Calculations on a surface Hf atom (bonded to 4 O and 2 F, and to O of the adsorbate; 1.1 Å below the adsorbate-free surface's top heavy atom) beside intact adsorbed CO2 on fluorinated (001)-oriented m-HfO₂ slab with 7.6 bridge-bonded F atoms per nm² (coverage 0.95 per nm²) with r2SCAN ΔSCF on r2SCAN+rVV10 geometries (remark: its lab check passed, but had no case like this; one of several forms of this termination; the surface is metastable, as it has a lower form; less sure for a transition metal in a compound) yield a ΔBE(Hf 4f7/2) vs. the substrate peak of 0.23 eV, a Hf 4f7/2 core-level shift excluding final-state screening, relative to the same line of the substrate of -0.08 eV and a final-state component of the Hf 4f7/2 CLS (referenced to the substrate line) of 0.31 eV.